Calculated properties

At the HSE06 (partly with r2SCAN force constants) + T-matrix and Boltzmann transport level, an Y atom occupying a Zn lattice site (Y_Zn) in indium gallium zinc oxide (No. 160) (ordered structure, +1 charge state, defect concentration 1×10²⁰ cm⁻³, electron-phonon scattering neglected) (remark: the same calculation in r2SCAN missed its lab check on dopants that give free carriers; the defect's scattering is probably a little low; the real, disordered material conducts heat much less well) shows an average rate of phonon scattering by defects at 0.5 THz from bond-stiffness changes alone of 0.030 ns⁻¹, an average rate of phonon scattering by defects at 1 THz from bond-stiffness changes alone of 0.39 ns⁻¹, an average rate of phonon scattering by defects at 1.5 THz from bond-stiffness changes alone of 2.7 ns⁻¹, an average rate of phonon scattering by defects at 2 THz from bond-stiffness changes alone of 7.1 ns⁻¹, an average rate of phonon scattering by defects at 3 THz from bond-stiffness changes alone of 50 ns⁻¹ and an average rate of phonon scattering by defects at 4 THz from bond-stiffness changes alone of 19 ns⁻¹.
At the r2SCAN+rVV10//rev-vdW-DF2 level, PtF4 (Fdd2) (remark: not checked against measurements; has imaginary modes) shows a formation free energy at 200 °C including harmonic vibrational contributions, with solid Pt and F2 gas at 1 bar as reference states of -1.125 eV per atom, a formation free energy at 300 °C including harmonic vibrational contributions, with solid Pt and F2 gas at 1 bar as reference states of -1.060 eV per atom and a formation free energy at 400 °C including harmonic vibrational contributions, with solid Pt and F2 gas at 1 bar as reference states of -0.996 eV per atom.
At the ωB97M-V//ωB97X-D3(BJ) level, the gas-phase ion-pair formation e⁻ + nPrCHO → nPr⁺ (rearranged) + HCO⁻ + e⁻ (parent molecule: butanal) (remark: not checked against measurements) shows a 0 K thermochemical threshold energy of 10.27 eV.
At the r2SCAN+rVV10 level, the etch step *Ti + *OH + HF(g) + NH3(g) → *Ti-F + H2O(g) + NH3(g) (HF turning OH into H2O, with NH3 as the proton's relay) on hydroxylated anatase TiO2(001), with 4.7 terminal OH per nm² (1.28 nm² cell) (remark: not checked against measurements; a barrierless path may exist; a higher saddle may lie on the way; the product is barely a minimum; the saddle covers only a later part of the step; the saddle covers only part of the step) shows a transition-state energy relative to the adsorbed products of 0.01 eV.
At the transition-state theory on r2SCAN+rVV10 level, the reaction Zr(NMe2)4 → C8H23N4Zr* + H* (by C-H scission, on the surface's metal atoms; Zr(NMe2)4 = tetrakis(dimethylamido)zirconium) at a full inhibitor layer of bis(dimethylamino)dimethylsilane (bound by SiMe2(NMe2)2 → SiC4H12N* + C2H6N*; 1.1 per nm²), less one molecule per cell, on TiN (100), bare (in-plane cell area 1.78 nm², pressure of the gas 10 Pa) (remark: not checked against measurements; assumes that the H is carried off; its electronic state is in doubt; with estimated vibrations) shows a log10 of the net rate per site in s⁻¹ at 150 °C, for this reaction in the absence of competing ones of -2.6, a log10 of the net rate per site in s⁻¹ at 250 °C, for this reaction in the absence of competing ones of 0.4 and a log10 of the net rate per site in s⁻¹ at 350 °C, for this reaction in the absence of competing ones of 2.4.
According to ωB97M-V//ωB97X-D3(BJ), the gas-phase dissociation IrCp(CO)(SMe2) → Ir(CO)(SMe2) + Cp (remark: not checked against measurements) has a BDE at 0 K of 3.52 eV.
According to HSE06 hybrid DFT, a Ga–Ga defect pair (Ga_Si–Ga_Si) in c-silicon (lowest-energy structure taken separately for each charge) has an ε(0/-1) − E_VBM at ΔV/V = -1.5% (hydrostatic) of 0.533 eV, an ε(0/-1) − E_VBM at ΔV/V = +1.5% (hydrostatic) of 0.577 eV, a (0/-1) transition level above the valence band maximum under -2% biaxial (001) in-plane strain, for the lowest-energy orientation of 0.453 eV, a (0/-1) transition level above the valence band maximum under +2% biaxial (001) in-plane strain, for the lowest-energy orientation of 0.442 eV, a (0/-1) charge transition level above the VBM at -1% strain under uniaxial stress along [110], most favorable defect orientation of 0.492 eV and a (0/-1) charge transition level above the VBM at +1% strain under uniaxial stress along [110], most favorable defect orientation of 0.536 eV.
At the transition-state theory on optB88-vdW//r2SCAN+rVV10 level, bis(cyclopentadienyl)ruthenium adsorbed on amorphous WO3 with 4.1 OH/nm² (model of the native oxide on W) (in-plane cell area 1.46 nm², pressure of the gas 10 Pa) (remark: not checked against measurements; one patch of a glass that a learned potential made) shows a log10 of the equilibrium fractional coverage by the intact molecule at 250 °C, ignoring reactions of -3.1.
At the r2SCAN meta-GGA level, an interstitial H2 molecule in amorphous In-Ga-Zn oxide (In:Ga:Zn = 1:4:1) (mean over sites beside voids, Fermi level at the conduction band minimum, against H2 gas) (remark: a learned potential made the glass; not checked against measurements) shows a formation energy of molecular H2 (q = 0) of 0.19 eV.
Measurements on ZnO (P63mc) find a defect level above the valence band of 200 meV (for Ag, acceptor, approximate) and a defect level below the conduction band of 0.23 eV (for Ag, acceptor). According to HSE06 hybrid DFT, an Ag atom occupying a Zn lattice site (Ag_Zn) in wurtzite zinc(II) oxide (No. 186) (remark: less sure for a partly filled d or f shell; the host's gap may be too narrow) has an E(0/+1) - E_VBM of 0.33 eV, a donor ionization energy (0/+1) of 2.21 eV, an acceptor ionization energy (−1/0) of 1.12 eV and an E_CBM - E(−1/0) of 1.42 eV.
At the PBE0-D3(BJ)/SMD//B3LYP-D4 level, Si–Si scission by NH3(aq) in SiH3-SiH3 (Si cluster model) (3 additional explicit water molecules, 1 M etchant, direct pathway without adduct formation) (remark: this method missed its lab check) shows an effective activation Gibbs energy at 25 °C (maximum rise above the lowest preceding minimum, reactants included) of 144.9 kJ/mol and a base-10 logarithm of the per-bond Eyring rate in s⁻¹ at 25 °C and an etchant concentration of 1 mol L⁻¹ of -12.6.
According to scalar-relativistic r2SCAN, a single gas-phase pair of neutral Pd and Tl atoms (for the lowest-energy unrestricted determinant found) has a mean-square total spin ⟨S²⟩ at a distance of 1.5 Å of 0.76, a mean-square total spin ⟨S²⟩ at a distance of 1.6 Å of 0.76, a mean-square total spin ⟨S²⟩ at a distance of 1.8 Å of 0.76, a mean-square total spin ⟨S²⟩ at a distance of 2 Å of 0.76, a mean-square total spin ⟨S²⟩ at a distance of 2.2 Å of 0.76 and a mean-square total spin ⟨S²⟩ at a distance of 2.4 Å of 0.76.